PET-OMat-S (machine-learned potential) run on ordered Ga0.75Al0.25As (No. 25), neutral arsenic antisite on the gallium site (AsGa) (site 1 of 2), vs. pure elements, 32 atoms/cell finished: formation energy = 1.86 eV